Computed values

* LaYSeP (R3m): LDA V/N 24.2 A^3/atom
* BaZnO2 (No. 63), +3% equibiaxial strain in (010), other strain components zero: N12-SX calculated min. direct gap 3.673 eV
* Al3BP3As (No. 25): r2SCAN enthalpy of formation -0.45 eV per atom
* Ba3MgGe2 (No. 224): LDA (remark: doubtful: the cell and its end members may not have kept one structure) excess enthalpy over a mechanical mixture of Fm-3m Mg2Ge and Fm-3m Ba2Ge 132.3 meV atom⁻¹
* CoCN2 (No. 194), -3% equibiaxial strain in (0001): LDA density of states within about 0.2 eV of the Fermi energy 0.341 states/eV per atom, E_strained − E_unstrained 12.20 meV atom⁻¹, half-trace of the in-plane stress tensor (compression negative) -8.048 GPa
* 3R-TaSe2 (No. 160): r²SCAN+D3(BJ) (remark: without LO-TO splitting) ω_max(Γ) 255 1/cm
* Sc6Ga2N (No. 225), +0.5% equibiaxial strain in (001): r2SCAN ρph(300 K) in the ab plane 76.22 μΩ cm, ρph(300 K) along c 76.12 μΩ cm, electron-phonon coupling constant λ 0.471, electron mean free path (EMFP) at room temperature 2.732 nm
* Mg3BN3 (P4/mmm), -2.4% uniaxial strain along [001]: PET-OMat-S (machine-learned potential) κl,avg (300 K) 13.17 W/(m K), lattice contribution to the thermal conductivity normal to the c axis at room temperature 16.36 W/(m K), κL,c(300 K) 6.787 W/(m K), isotopically pure lattice thermal conductivity κ_pure at room temperature, averaged over x, y and z 13.57 W/(m K)
* GeSi2 (No. 74), at p = 6 GPa: N12-SX calculated min. direct gap 1.601 eV
* Zr2PdSb3 (No. 115): r2SCAN (remark: without LO-TO splitting) ω_max(Γ) 192 1/cm
* Ag3SO4F (No. 215), at p = 16 GPa: PBEsol lowest q = 0 optical phonon frequency ν_opt (minus sign if imaginary) -67.11 1/cm
* Y2RuP (No. 38): HSEsol calculated energy gap 0.00 eV
* AgCu2Sn (No. 119): PBEsol lowest q = 0 optical phonon frequency ν_opt (minus sign if imaginary) 91.22 1/cm, ρph(300 K) in the ab plane 7.481 μΩ cm, ρph(300 K) along c 8.245 μΩ cm, electron-phonon coupling constant λ 0.328, electron mean free path (EMFP) at room temperature 13.70 nm
* CsRbNiO2 (No. 63): r²SCAN50 largest single-site spin moment (m_max) 1.685 Bohr magnetons, excess enthalpy over a mechanical mixture of I4/mmm Cs2NiO2 and I4/mmm Rb2NiO2 9.390 meV atom⁻¹
* Li2CrOCl5 (Cm): PET-OMat-S (machine-learned potential) V/N 23.1 A^3/atom
* Sr2PtAu (No. 38): RPA@r²SCAN enthalpy of formation -0.80 eV per atom